First-principles data

| Formula | Space group | System | Method | E$_{vac}$ − E$_{CBM}$ [eV] |
|---|---|---|---|---|
| InAlSbAs | P3m1, trigonal | (11-20) facet, t$_{film}$ = 17.3 Å | HSE06 hybrid DFT | 4.01 |